crystal	system	theory	remark	energy change on desorption of the etch product [eV]
MgCl2 (10-14)	reaction Mg(hfac)* + Cl* → Mg vacancy + MgCl(hfac)(g) at a top Mg atom (originally bonded to 5 Cl), cell area 1.56 nm²	ωB97M-V//r2SCAN+rVV10	not checked against measurements	2.72